First-principles data

Formula; Space group; Case; Method; Substitutional energy [eV]
Ga₄Al₂N₅P; P3m1, no. 156; tin-for-aluminum substitution (next to 4 N), 1 of 8 replaced; DFT (LDA); 4.55
8H-ZnS; -; chlorine-for-sulfur substitution (site 2 of 4), 1 of 24 replaced; MACE-MPA-0 (machine-learned potential); 0.13